Calculations on an O atom (bonded to 3 Al at 1.79 to 1.94 Å; 6.4 Å from the defect's centre; 2.8 Å into the amorphous Al2O3 from the interface) at an O vacancy with added 2 H (charge 0; 0.2 Å into the Si from the interface) in a stack of Al2O3 on (001)-oriented Si with HSE06 hybrid DFT (remark: one small model of the interface; includes a wider rearrangement of the stack) yield an O IAO charge (ground state) of -0.89 e.
Calculations on an O atom (bonded to 3 In and 1 Zn; 3.94 Å from the defect) at interstitial H (charge -1; as a hydroxyl; nearest metals Zn at 2.1 Å, Zn at 2.4 Å, In at 2.7 Å, In at 2.8 Å and In at 2.9 Å) in amorphous indium zinc oxide with an atomic In:Zn ratio of 2:1 with r2SCAN meta-GGA (remark: such values missed their lab check; a learned potential made the glass; it may ionize in a larger cell; metals trap two of the electrons, and in HSE06 such forms are almost never as stable as charge +1) yield a C_Q(¹⁷O) of -1.83 MHz and an EFG tensor asymmetry of 0.55.
Calculations on the intermediate in the aqueous cleavage of the Si-N bond of Si(NHSiH3)2(NH2)-NH2 (a cluster model of silicon nitride) by HF2⁻ with NH4⁺ (3 further explicit waters, etchant at 1 mol/L, its parts already together, associative path; at this point: adduct) with ωB97M-V/SMD//B3LYP-D4 yield a Wiberg bond index of the Si–N bond to the leaving group of 0.43, a net atomic charge of the silicon centre from intrinsic atomic orbitals of 1.75 e, a leaving-nitrogen IAO charge of -0.77 e and a Si–F Wiberg index for the newly created bond of 0.45.
With r2SCAN on HSE06 geometries, we obtain for the complex formed by Be incorporated on the Ga sublattice and Sn incorporated on the Ga sublattice in beta-gallium(III) oxide (charge +1, spin 1/2, on the Ga site with 4 O at a mean 1.84 Å and the Ga site with 6 O at a mean 2.00 Å, about Cs symmetry, nucleus: Ga with 6 O at 1.94 to 2.09 Å, 4.18 Å from the atom with the most spin, mean of 2 alike) a ⁶⁹Ga quadrupolar coupling constant CQ of 9.38 MHz and a Voronoi atomic spin population ρ of 0.000 electrons.
With PBEsol on HSE06 geometries, we obtain for the complex formed by Zr incorporated on the Si sublattice and interstitial Cu in alpha-quartz silicon dioxide (space group No. 154) (charge 0, spin 1/2, about C1 symmetry, nucleus: Cu with 3 O at 2.13 to 2.44 Å and 1 Zr at 2.61 Å, part of the defect and with the most spin) (remark: this charge is never the stable one) a Voronoi atomic spin population ρ of 0.416 electrons.
With DD-PBE0 on HSE06 geometries, we obtain for the complex formed by a Si-on-Hf antisite defect and a vacant Hf site in zircon-type hafnium orthosilicate (charge 0, spin 1, about C1 symmetry, nucleus: Si with 4 O at 1.61 to 1.70 Å, 1.7 Å from the atom with the most spin) a Voronoi atomic spin population ρ of -0.005 electrons.
With r2SCAN meta-GGA, we obtain for a Ga atom (bonded to 4 O; 2.66 Å from the defect) at interstitial H (charge -1; as H on metal; nearest metals Ga at 1.6 Å, Zn at 2.3 Å, Zn at 2.4 Å, Ga at 2.7 Å and Zn at 3.1 Å) in In-Ga-Zn oxide (amorphous, 1:3:2 metal atomic ratio) (remark: not checked against measurements; a learned potential made the glass; usually not the lowest form at this charge; without the cell's charged background, about 0.2 eV higher per unit of positive charge; with the core hole its sign may differ) a Ga 1s BE shift (initial state only) vs. mean Ga BE of the defect-free film of 0.13 eV and a Ga 1s BE shift (initial state only, same atom, defective minus pristine) of -0.10 eV.
Calculations on an O atom (bonded to 1 Ga and 3 Zn; to 1 Ga and 2 Zn without the defect; 2.56 Å from the defect) at an O vacancy holding one H (charge -1; as H on metal; the missing O was bonded to 1 In, 1 Ga and 2 Zn; nearest metals Ga at 1.5 Å, Zn at 1.9 Å, In at 2.0 Å, Zn at 2.7 Å and Zn at 2.8 Å) in In-Ga-Zn oxide (amorphous, 5:1:6 metal atomic ratio) with HSE06 on r2SCAN geometries (remark: such values missed their lab check; a learned potential made the glass; it may ionize in a larger cell; metals trap two of the electrons, and in HSE06 such forms are almost never as stable as charge +1) yield a C_Q(¹⁷O) of -1.72 MHz.
With HISS, we obtain for Fe incorporated on the Hf sublattice in ordered Hf0.5Zr0.5O2 (space group No. 7) (spin state with total moment 6 μB for defect charge 0 and 5 μB for defect charge -1) (remark: the same atoms are lower as another defect; the spin is unsure; such values missed their lab check) an emission linewidth at 0 K for electron capture by the 0 charge state of 0.57 eV.
Calculations on an O atom (bonded to 3 Ga; 3.66 Å from the defect) at an O vacancy holding two H (charge +2; as one H on metal and a hydroxyl; the missing O was bonded to 3 Ga and 1 Zn; nearest metals Ga at 1.8 Å, Ga at 2.0 Å, Ga at 2.4 Å, Zn at 2.7 Å and Ga at 3.5 Å) in In-Ga-Zn oxide (amorphous, 1:4:1 metal atomic ratio) with r2SCAN meta-GGA (remark: such values missed their lab check; a learned potential made the glass) yield a C_Q(¹⁷O) of 4.77 MHz and an EFG tensor asymmetry of 0.76.
With rev-vdW-DF2, we obtain for the reaction Co(tmeda)Cl2* + AlH3* → Co(tmeda)Cl* + AlH3Cl* on Co(0001) (tmeda: tetramethylethylenediamine) (remark: this method puts whole depositions too far uphill; a bond is so stretched that an adsorbate may be little more than its pieces; a pose with a barely broken bond is lower) a reaction energy with each species adsorbed separately of -0.81 eV.
Calculations on the wet chemical oxidation of the Si-Si bond in silicon (cluster model SiF3-SiH(SiH3)2) by aqueous HO2⁻ (3 additional explicit water molecules, 1 M etchant, stepwise oxidation) with r2SCAN-D4/SMD//B3LYP-D4 (remark: this method missed its lab check; another path, with a much lower barrier, may be taken instead) yield a Gibbs free energy barrier at 25 °C (largest rise from the reactants or any preceding minimum) of 18.8 kJ mol⁻¹ and a common logarithm of the transition-state theory (TST) rate per bond per second in 1 molar etchant at 25 °C of 9.5.
Calculations on the band of the antisymmetric C-H stretch of CH3 bonded to N (the lower in wavenumber of 2 such; one mode per cell) at the reacting site after the step Hf(NEtMe)4 → Hf(NEtMe)3* + NEtMe* on unpassivated Ge(100) reconstructed into asymmetric dimers with p(2×2) periodicity (cell covering 1.3 square nanometres) with GGA-PBEsol (remark: another conformer than in r2SCAN+rVV10; the product may have lower forms) yield a d_avg of the bonds involved in the stretching mode of 1.112 Å.
Calculations on H2 adsorbed on the Si-terminated TaSi2(10-12) surface pre-covered by 9.2 Cl nm⁻² (1.53 nm² of surface per periodic cell) with rev-vdW-DF2 (remark: the surface itself rearranges; the layer rearranges into a lower form than its reference; may include a further rebuilding of the surface; the layer is metastable) yield a sum of net atomic Bader charges over the adsorbate of 0.00 e, a Δφ on adsorption of 0.00 eV and an upper end of the adsorbate's harmonic vibrational spectrum of 4281 cm⁻¹.
With r2SCAN meta-GGA, we obtain for the complex formed by Lu incorporated on the Hf sublattice and Ta incorporated on the Hf sublattice in baddeleyite-type hafnia (minimum-energy configuration at every charge state) (remark: not checked against measurements) a lowest eigenvalue of the elastic dipole tensor in charge state 0 (positive for lattice expansion) of -0.4 eV, an intermediate principal elastic dipole component, charge 0 (sign convention: positive = expansive) of 1.5 eV and an elastic dipole tensor, max. principal value (q = 0, > 0 for expansion) of 3.8 eV.
With HSE06 on r2SCAN geometries, we obtain for an O atom (bonded to 3 In and 1 Zn; 3.45 Å from the defect) at interstitial H (charge +1; as a hydroxyl; nearest metals In at 2.7 Å, In at 2.8 Å, Zn at 2.8 Å, Zn at 2.8 Å and Ga at 3.1 Å) in In-Ga-Zn oxide (amorphous, 2:1:3 metal atomic ratio) (remark: such values missed their lab check; a learned potential made the glass; includes a lasting rearrangement of the glass) a C_Q(¹⁷O) of -0.37 MHz.